1. bare beta-Si₃N₄ (0001), band of the torsion of CH3 bonded to C (mixed with the torsion of CH3 bonded to N; one mode per cell) at the reacting site after the step Hf(NEtMe)4 → Hf(NEtMe)3* + NEtMe*, cell area 1.5 nm²: rev-vdW-DF2 (remark: not checked against measurements; the product may have lower forms; less sure, as it couples to atoms that were held) IR intensity per cell with the field normal to the surface 1.1 km/mol
2. (101) surface of α-cristobalite SiO₂ with 4.9 Q³ silanols/nm², band of the O-H stretch of weakly hydrogen-bonded OH bonded to Si (2 modes per cell) at the reacting site after the step O-H* + Si(nPr)Cl3 → O-SiCl3* + C3H8, cell area 1.6 nm²: GGA-PBEsol (remark: not checked against measurements; the product may have lower forms) IR intensity per cell with the field normal to the surface 150 km/mol
3. otherwise H-covered Si(001)-2×1, band of the antisymmetric deformation of SiH3 bonded to Si (2 modes per cell) at the reacting site after the step Si2H6(g) → Si2H5* + H* (at the two atoms of one dimer (bare Si and bare Si)), 2.4 nm² cell: GGA-PBEsol (remark: not checked against measurements; the product may have lower forms) IR intensity per cell with the field normal to the surface 33 km/mol
4. clean Si0.5Ge0.5(001)-2×1, band of the symmetric Si-H stretch of SiH3 bonded to Si (one mode per cell) at the reacting site after the step SiH4(g) → SiH3* + H* (at the two atoms of one dimer (bare Si and bare Si)), cell area 2.5 nm²: r2SCAN+rVV10 (remark: not checked against measurements; this method's intensities are noisy on Si and Ge, and weak ones by twofold or more; the product may have lower forms) IR intensity per cell with the field normal to the surface 9.3 km/mol
5. uncovered (0001) face of ruthenium, band of the symmetric Ru-F stretch of F bonded to three Ru (one mode per cell) at the reacting site after the step MoF6 → MoF5* + F*, cell area 1.0 nm²: r2SCAN+rVV10 (remark: not checked against measurements; the product may have lower forms) IR intensity per cell with the field normal to the surface 5.3 km/mol
6. bare Cu(111), band of the antisymmetric C-H stretch of CH3 bonded to C (the higher in wavenumber of 2 such; one mode per cell) at the reacting site after the step EtSH → SEt* + H* (EtSH dissociates at a bond to H), 0.9 nm² cell: rev-vdW-DF2 (remark: not checked against measurements; the product may have lower forms) IR intensity per cell with the field normal to the surface 2.0 km/mol
7. H/Ge(100)-(2×1) at 1 ML coverage (one H on each dimerized Ge), band of the antisymmetric C-H stretch of CH3 bonded to N (the higher in wavenumber of 2 such; 3 modes per cell) at the reacting site after the step Ge-H* + Hf(NMe2)4 → Ge-Hf(NMe2)3* + HNMe2, cell area 1.3 nm²: GGA-PBEsol (remark: not checked against measurements; the product may have lower forms; rough, from few k-points) infrared band strength per cell, summed over the two in-plane axes 47 km/mol
8. hydroxylated α-Al2O3(0001), with 15.3 bridging OH per nm², band of the bend of OH bonded to two Al and Hf (the higher in wavenumber of 2 such; 2 modes per cell) at the reacting site before the step O-HfCl3* + H2O → O-HfCl2(OH)* + HCl (earlier: HfCl4 binds at O-H and loses Cl as HCl), 1.4 nm² cell: GGA-PBEsol (remark: not checked against measurements; rough, from few k-points) infrared band strength per cell, summed over the two in-plane axes 230 km/mol